Simulation summary

1. orthorhombic GaGe2Ni2 [Pmmn], (100) slab, 4.0 Å film: DFT-r2SCAN avg. NN distance r_NN 2.385 angstrom, extent of the slab's atomic coordinates along the surface normal 2.276 angstrom, minimum atomic pair distance r_min 2.346 angstrom
2. monoclinic AgMn2Pd6 [C2/m], (100) slab, 12.3 Å film: DFT-r2SCAN (remark: not the ground state) avg. NN distance r_NN 2.681 angstrom, extent of the slab's atomic coordinates along the surface normal 10.87 angstrom, minimum atomic pair distance r_min 2.622 angstrom
3. tetragonal Al2Rh2Sr [P4/nmm], (100) slab, 6.5 Å film: DFT-r2SCAN avg. NN distance r_NN 2.581 angstrom, extent of the slab's atomic coordinates along the surface normal 4.484 angstrom, minimum atomic pair distance r_min 2.393 angstrom
4. tetragonal AgBa2O4 [I4/mmm], (100) slab, 10.3 Å film: DFT-r2SCAN avg. NN distance r_NN 2.205 angstrom, extent of the slab's atomic coordinates along the surface normal 8.394 angstrom, minimum atomic pair distance r_min 2.022 angstrom
5. LaFeSi2 [R-3m], (11-20) surface, 7.8 Å film: DFT-PBEsol (remark: doubtful) avg. NN distance r_NN 2.503 angstrom, extent of the slab's atomic coordinates along the surface normal 5.983 angstrom, minimum atomic pair distance r_min 2.304 angstrom
6. Fe3Pt [P63/mmc], (0001) surface, 10.6 Å film: DFT-PBEsol avg. NN distance r_NN 2.554 angstrom, extent of the slab's atomic coordinates along the surface normal 8.502 angstrom, minimum atomic pair distance r_min 2.507 angstrom
7. tetragonal AlAs5Ga4 [I-4], (100) slab, 18.0 Å film: DFT-PBEsol avg. NN distance r_NN 2.474 angstrom, extent of the slab's atomic coordinates along the surface normal 17.60 angstrom, minimum atomic pair distance r_min 2.428 angstrom
8. Pd8SbSe2 [C2/m], (100) surface, 7.0 Å film: DFT-r2SCAN avg. NN distance r_NN 2.596 angstrom, extent of the slab's atomic coordinates along the surface normal 5.410 angstrom, minimum atomic pair distance r_min 2.466 angstrom
9. tetragonal NbPdTi2 [P4/mmm], (110) slab, 6.7 Å film: DFT-r2SCAN avg. NN distance r_NN 2.686 angstrom, extent of the slab's atomic coordinates along the surface normal 4.577 angstrom, minimum atomic pair distance r_min 2.662 angstrom
10. Al3Fe2Mn, (101) surface slab, about 8 Å thick ({310} on the underlying cubic axes), with In for the outermost Al: DFT-PBEsol avg. NN distance r_NN 2.488 angstrom, thickness excluding van der Waals radii 7.823 angstrom, distance from a substituted site to the nearest host atom in the film 2.689 angstrom
11. trigonal BaCoO6Os [P312], (11-20) slab, 5.1 Å film: DFT-r2SCAN avg. NN distance r_NN 1.874 angstrom, extent of the slab's atomic coordinates along the surface normal 6.411 angstrom, minimum atomic pair distance r_min 1.681 angstrom
12. cubic RhSc2Zn [Fm-3m], (110) slab, 4.6 Å film: DFT-r2SCAN avg. NN distance r_NN 2.590 angstrom, extent of the slab's atomic coordinates along the surface normal 2.457 angstrom, minimum atomic pair distance r_min 2.531 angstrom
13. hexagonal lead sulphide [P63/mmc], (11-20) slab, 8.1 Å film: DFT-r2SCAN avg. NN distance r_NN 2.761 angstrom, extent of the slab's atomic coordinates along the surface normal 6.076 angstrom, minimum atomic pair distance r_min 2.750 angstrom
14. orthorhombic-I HfO2 [Pbca], (010) surface, 10.0 Å film: DFT-HSE06 avg. NN distance r_NN 2.051 angstrom, extent of the slab's atomic coordinates along the surface normal 9.201 angstrom, minimum atomic pair distance r_min 1.967 angstrom
15. NiCu [Pnma], (100) surface, 10.5 Å film: DFT-PBEsol avg. NN distance r_NN 2.429 angstrom, extent of the slab's atomic coordinates along the surface normal 8.819 angstrom, minimum atomic pair distance r_min 2.378 angstrom
16. tetragonal Al5Mn2V [I4/mmm], (100) slab, 9.5 Å film: DFT-PBEsol avg. NN distance r_NN 2.557 angstrom, extent of the slab's atomic coordinates along the surface normal 7.833 angstrom, minimum atomic pair distance r_min 2.491 angstrom
17. tetragonal Al4GaIr [I41/amd], (010) slab, 8.4 Å film: DFT-r2SCAN avg. NN distance r_NN 2.490 angstrom, extent of the slab's atomic coordinates along the surface normal 6.651 angstrom, minimum atomic pair distance r_min 2.436 angstrom
18. tetragonal ClKMoO5P [P4/nmm], (100) slab, 9.7 Å film: DFT-HSE06 avg. NN distance r_NN 1.791 angstrom, extent of the slab's atomic coordinates along the surface normal 8.891 angstrom, minimum atomic pair distance r_min 1.479 angstrom
19. Ti3Sn2N5 [C2/m], (100) surface, 20.0 Å film: DFT-PBEsol avg. NN distance r_NN 2.003 angstrom, extent of the slab's atomic coordinates along the surface normal 22.37 angstrom, minimum atomic pair distance r_min 1.863 angstrom
20. hexagonal magnesium diboride, (10-11) slab, 6.3 Å film: DFT-r2SCAN avg. NN distance r_NN 1.909 angstrom, extent of the slab's atomic coordinates along the surface normal 4.632 angstrom, minimum atomic pair distance r_min 1.641 angstrom
21. hexagonal As2TiZr [P63mc], (11-20) slab, 3.7 Å film: DFT-r2SCAN avg. NN distance r_NN 2.534 angstrom, extent of the slab's atomic coordinates along the surface normal 2.434 angstrom, minimum atomic pair distance r_min 2.501 angstrom
22. orthorhombic cobalt diselenide [Pnnm], (010) slab, 8.6 Å film: DFT-r2SCAN avg. NN distance r_NN 2.317 angstrom, extent of the slab's atomic coordinates along the surface normal 7.479 angstrom, minimum atomic pair distance r_min 2.253 angstrom
23. tetragonal CaCo2P2 [I4/mmm], (100) slab, 5.7 Å film: DFT-PBEsol avg. NN distance r_NN 2.278 angstrom, extent of the slab's atomic coordinates along the surface normal 4.404 angstrom, minimum atomic pair distance r_min 2.074 angstrom
24. AgP2F12 [P-1], sheet, 1 layer: r2SCAN+D3(BJ) avg. NN distance r_NN 1.651 angstrom, thickness excluding van der Waals radii 6.732 angstrom, unit-cell edge length a 4.961 angstrom, b lattice parameter 5.074 angstrom
25. orthorhombic Co5Ga6 [Immm], (001) slab, 12.0 Å film: DFT-r2SCAN avg. NN distance r_NN 2.405 angstrom, extent of the slab's atomic coordinates along the surface normal 10.39 angstrom, minimum atomic pair distance r_min 2.355 angstrom
26. orthorhombic CuTeY2 [Cmcm], (010) slab, 11.2 Å film: DFT-r2SCAN avg. NN distance r_NN 2.874 angstrom, extent of the slab's atomic coordinates along the surface normal 8.982 angstrom, minimum atomic pair distance r_min 2.628 angstrom
27. tetragonal Fe7Ir [I4/mmm], (100) slab, 4.0 Å film: DFT-r2SCAN avg. NN distance r_NN 2.445 angstrom, extent of the slab's atomic coordinates along the surface normal 2.305 angstrom, minimum atomic pair distance r_min 2.414 angstrom
28. monoclinic Se4Te2Zr3 [C2/m], ultrathin sheet, 1 layer: r2SCAN+D3(BJ) avg. NN distance r_NN 2.728 angstrom, thickness excluding van der Waals radii 3.760 angstrom, unit-cell edge length a 3.867 angstrom, b lattice parameter 20.04 angstrom
29. monoclinic aluminium monotelluride [C2/m], ultrathin sheet, 2 layers: r2SCAN+D3(BJ) avg. NN distance r_NN 2.603 angstrom, thickness excluding van der Waals radii 13.47 angstrom, average spacing between adjacent layers 7.811 angstrom
30. orthorhombic Ge4HfSc [Amm2], (010) slab, 7.6 Å film: DFT-r2SCAN avg. NN distance r_NN 2.615 angstrom, extent of the slab's atomic coordinates along the surface normal 6.481 angstrom, minimum atomic pair distance r_min 2.429 angstrom
31. orthorhombic CHf3Sb [Cmcm], (100) slab, 3.5 Å film: DFT-r2SCAN avg. NN distance r_NN 2.295 angstrom, extent of the slab's atomic coordinates along the surface normal 2.472 angstrom, minimum atomic pair distance r_min 2.072 angstrom
32. rhombohedral PrTe2Tl [R-3m], (11-20) slab, 4.5 Å film: DFT-PBEsol avg. NN distance r_NN 3.058 angstrom, extent of the slab's atomic coordinates along the surface normal 2.261 angstrom, minimum atomic pair distance r_min 3.001 angstrom